With HSE06, we obtain for the (100) face of BaZn$_2$Bi$_2$ [I4/mmm] (film thickness 10.0 Å) (remark: doubtful: it includes the strain energy of another functional's geometry) a surface energy of 0.34 J/m2.